Calculated properties

compound  symmetry  system  functional  remark  surface energy [J/m2]
(001) Fe5Mn surface  #38  -  DFT-r2SCAN  -  2.4
(10-10) Zn6Nd2Ge3 surface  #189  -  DFT-r2SCAN  -  1.1
(10-10) TiSm3Sb5 surface  #193  -  DFT-PBEsol  -  0.7
(010) AuNaP surface  #64  -  r²SCAN+rVV10  -  0.3
(023) CuY3O surface  #63  -  DFT-r2SCAN  -  1.2
(11-2) Pd5B surface  #14  -  DFT-r2SCAN  -  1.7
(0001) Hf5N4 surface  #166  -  DFT-r2SCAN  -  2.2
(11-20) Ni2In-type dicobalt germanide surface  -  -  DFT-r2SCAN  perhaps lowered by a distortion  1.4
(10-1) BiSnK2 surface  #11  -  DFT-r2SCAN  -  0.3
(102) Ni2SrGe2 surface  #139  spin polarization neglected  DFT-r2SCAN  -  1.0
(110) B2 PdSc surface  -  -  DFT-r2SCAN  -  1.3
(010) As2S3O12 surface  #14  -  r²SCAN+rVV10  -  0.2